Computed values

Within PET-OMat-S (machine-learned potential), Na2ZnSiTe4 (I-4, No. 82) is found to have a shear modulus (Hill average) of 8.09 GPa, a Young's modulus (Hill average) of 21.61 GPa, an elastic constant C11 of 45.51 GPa, an elastic constant C12 of 15.83 GPa, an elastic constant C13 of 18.96 GPa and an elastic constant C33 of 19.75 GPa.

LaAgMgCd4 (P4/mmm) was studied in PET-OMAD-S (machine-learned potential), where its shear modulus (Hill average) equals 20.95 GPa, its Young's modulus (Hill average) equals 55.42 GPa, its elastic constant C11 equals 85.04 GPa, its elastic constant C12 equals 20.49 GPa, its elastic constant C13 equals 45.65 GPa and its elastic constant C33 equals 79.78 GPa.